Computed values

Task: estimate the DFT-PBEsol result for a (11$\bar{2}$0) slab of PdTi$_{2}$N (space group R$\bar{3}$m) (5.9 Å film).
Answer: surface energy 2.29 J/m²

Task: estimate the PET-OMat-S (machine-learned potential) result for a (010) slab of Zn$_{6}$MnMg (space group Amm2) (8.3 Å film).
Answer: surface energy 0.84 J/m²

Task: estimate the DFT-r2SCAN result for a (001) slab of KAt (potassium astatide) (space group Fm$\bar{3}$m) (14.4 Å film).
Answer: surface energy 0.10 J/m²

Q: What does r2SCAN+D3(BJ)-ATM give for a (010) slab of VMg$_{5}$O$_{6}$ (space group C2/m) (4.5 Å film) (remark: doubtful: it includes the strain energy of another functional's geometry)?
A: The surface energy is 2.51 J/m².

Q: What does DFT (LDA) give for the (110) surface of pyrite-type GeN2 (space group Pa-3) (6.6 Å film) (remark: doubtful: it includes the strain energy of another functional's geometry)?
A: The surface energy is 2.75 J/m².

Task: estimate the DFT (LDA) result for the (110) surface of KLiMgO2 (space group C2/m) (9.5 Å film) (remark: doubtful: it includes the strain energy of another functional's geometry).
Answer: surface energy 1.35 J/m²

Q: What does DFT-HSE06 give for a (010) slab of Y$_{6}$As$_{5}$Bi (space group C2/m) (18.6 Å film) (remark: doubtful: it includes the strain energy of another functional's geometry)?
A: The surface energy is 1.50 J/m².

Q: What does r2SCAN+rVV10 give for a (110) slab of Mo$_{2}$WTa$_{3}$ (space group P4/mmm) (4.5 Å film)?
A: The surface energy is 3.30 J/m².

Task: estimate the DFT-PBEsol result for a (10$\bar{1}$0) slab of InAuSc (space group P6$_{3}$/mmc) (4.1 Å film).
Answer: surface energy 1.39 J/m²

Task: estimate the SG4 result for a (11$\bar{2}$0) slab of diyttrium carbide electride (8.9 Å film) (remark: doubtful: it includes the strain energy of another functional's geometry).
Answer: surface energy 1.44 J/m²

Task: estimate the DFT-r2SCAN result for a (110) slab of AgCaSr (space group C2/m) (8.1 Å film).
Answer: surface energy 0.62 J/m²

Q: What does DFT (LDA) give for a (010) slab of Cu$_{2}$Ti (space group Cmcm) (11.3 Å film) (remark: doubtful: it includes the strain energy of another functional's geometry)?
A: The surface energy is 1.97 J/m².

Q: What does DFT-HSE06 give for the (11-20) surface of MoAlN2 (space group P3m1) (7.5 Å film) (remark: doubtful: it includes the strain energy of another functional's geometry)?
A: The surface energy is 0.92 J/m².

Task: estimate the DFT-PBEsol result for the (100) surface of LaPd2SbP (space group P4/nmm) (4.5 Å film).
Answer: surface energy 0.98 J/m²

Q: What does DFT-PBEsol give for a (001) slab of bct tin (space group I4/mmm) (21.9 Å film)?
A: The surface energy is 0.51 J/m².
In the lab, Sn (I41/amd) shows a mean surface energy of 0.68 J/m² (polycrystal).

Q: What does DFT-r2SCAN give for a (100) slab of Al$_{2}$GaIn$_{2}$Sb$_{5}$ (space group I$\bar{4}$m2) (4.5 Å film)?
A: The surface energy is 0.45 J/m².

Task: estimate the DFT-r2SCAN result for a (10$\bar{1}$0) slab of SnCu$_{3}$ (space group P6$_{3}$/mmc) (4.8 Å film).
Answer: surface energy 0.84 J/m²

Task: estimate the DFT-HSE06 result for a (010) slab of Rh$_{2}$Ti (space group Cmmm) (11.8 Å film) (remark: doubtful: it includes the strain energy of another functional's geometry).
Answer: surface energy 2.62 J/m²

Q: What does DFT-HSE06 give for a (110) slab of In$_{3}$Ir (space group Pnma) (5.5 Å film) (remark: doubtful: it includes the strain energy of another functional's geometry)?
A: The surface energy is 0.90 J/m².

Task: estimate the HSE12s result for the (101) surface of Ca5Au4In (space group P4/mmm) (10.5 Å film) (remark: doubtful: it includes the strain energy of another functional's geometry).
Answer: surface energy 0.85 J/m²

Task: estimate the HSE03 result for a (11$\bar{2}$0) slab of VTiZr$_{2}$N$_{4}$ (space group R3m) (4.6 Å film) (remark: doubtful: it includes the strain energy of another functional's geometry).
Answer: surface energy 2.61 J/m²

Task: estimate the DFT-r2SCAN result for a (110) slab of IrKCs$_{2}$H$_{6}$ (space group Fm$\bar{3}$m) (9.3 Å film).
Answer: surface energy 0.37 J/m²

Q: What does r2SCAN+D3(BJ) give for a (010) slab of GaTaO$_{4}$ (gallium tantalate) (space group Pbcn) (5.8 Å film)?
A: The surface energy is 0.93 J/m².

Q: What does SCAN+rVV10 give for a (010) slab of SrSbO$_{2}$Cl (space group P2$_{1}$/m) (8.3 Å film) (remark: doubtful: it includes the strain energy of another functional's geometry)?
A: The surface energy is 0.55 J/m².

Task: estimate the r2SCAN+SOC result for a (100) slab of Au$_{2}$CaSi$_{2}$ (space group I4/mmm) (12.9 Å film) (remark: doubtful: it includes the strain energy of another functional's geometry).
Answer: surface energy 0.99 J/m²

Task: estimate the optPBE-vdW result for a (001) slab of RbMnO$_{4}$ (rubidium permanganate) (space group Pnma) (11.4 Å film) (remark: doubtful: it includes the strain energy of another functional's geometry).
Answer: surface energy 0.24 J/m²

Q: What does MACE-MPA-0 (machine-learned potential) give for a (11$\bar{2}$0) slab of CoBaF$_{6}$ (space group R$\bar{3}$m) (7.3 Å film)?
A: The surface energy is 0.17 J/m².

Task: estimate the optB88-vdW result for a (010) slab of VTi$_{2}$N$_{3}$ (space group P2$_{1}$/m) (4.4 Å film) (remark: doubtful: it includes the strain energy of another functional's geometry).
Answer: surface energy 3.00 J/m²

Q: What does DFT-r2SCAN give for a (100) slab of Cu$_{2}$CeSi$_{2}$ (space group I4/mmm) (4.0 Å film)?
A: The surface energy is 1.71 J/m².

Task: estimate the DFT-r2SCAN result for a (010) slab of AuPdCa$_{2}$ (space group P2$_{1}$/m) (8.9 Å film).
Answer: surface energy 0.88 J/m²

Task: estimate the DFT-PBEsol result for a (100) slab of Sc$_{2}$Y$_{2}$CSb$_{2}$ (space group I4/mmm) (11.1 Å film).
Answer: surface energy 1.23 J/m²

Task: estimate the r2SCAN+rVV10 result for a (001) slab of FeMn$_{2}$ (space group C2/c) (7.8 Å film) (remark: doubtful: it includes the strain energy of another functional's geometry).
Answer: surface energy 3.24 J/m²